First-principles data

wurtzite AlN, Ca on the Al site complexed with Ca on the Al site, charge -1, spin 1/2, about Cs symmetry, nucleus: Al with 4 N at 1.84 to 1.89 Å, 1.84 Å from the atom with the most spin, mean of 2 alike; r2SCAN on HSE06 geometries (remark: the isotropic part lacks core polarization); a_iso(²⁷Al): -28.5 MHz; axial part b of the aluminum-27 hyperfine interaction (A∥ = A_iso + 2b): 0.70 MHz